First-principles data

Task: estimate the DFT (r2SCAN) result for Ga_i in amorphous Y₂O₃ (electron chemical potential at midgap) (remark: not checked against measurements; a learned potential made the glass).
Answer: lowest-energy charge state 3 e

Q: What does r²SCAN+rVV10 on r²SCAN geometries give for an interstitial Ni atom in hydrogenated amorphous carbon (a-C:H) containing 36 at.% H (electron chemical potential at midgap) (remark: not checked against measurements; the glass is a bond-switching model)?
A: The lowest-energy charge state is 0.00 e.

Q: What does DD-PBE0 on r²SCAN geometries give for Ga_i in amorphous HfO₂ (electron chemical potential at midgap) (remark: not checked against measurements; a learned potential made the glass)?
A: The lowest-energy charge state is 3 e.

Task: estimate the HSE06 on r²SCAN geometries result for H_i at the P core of the perfect 60° dislocation in InP in #216 (Burgers vector 1/2⟨110⟩, line along ⟨110⟩, glide plane (111), core structure: glide set, with a 5/7 ring and a single period, one defect per 16.7 Å of line) (remark: not checked against measurements).
Answer: equilibrium charge state q at the dislocation core for E_F = E_VBM + 63% of E_g 1 e, stable q (bulk site, E_F 63% of the way from VBM to CBM) 1 e and Fermi level above the bulk VBM at which the defect in the bulk changes between charge states +1 and -1 1.33 eV

Q: What does DFT (r2SCAN) give for In_i in amorphous Ga₂O₃ (electron chemical potential at midgap) (remark: not checked against measurements; a learned potential made the glass)?
A: The lowest-energy charge state is 3 e.

Q: What does r²SCAN+rVV10 on r²SCAN geometries give for Zr_i in amorphous HfO₂ (electron chemical potential at midgap) (remark: not checked against measurements; a learned potential made the glass)?
A: The lowest-energy charge state is 4 e.

Task: estimate the DFT (r2SCAN) result for Al_i in amorphous La₂Hf₂O₇ (electron chemical potential at midgap) (remark: not checked against measurements; a learned potential made the glass).
Answer: lowest-energy charge state 3 e

Task: estimate the r²SCAN+rVV10 on r²SCAN geometries result for an extra Zn atom in amorphous Na2Si2O5 (Fermi level at mid-gap) (remark: not checked against measurements; a learned potential made the glass).
Answer: lowest-energy charge state 2 e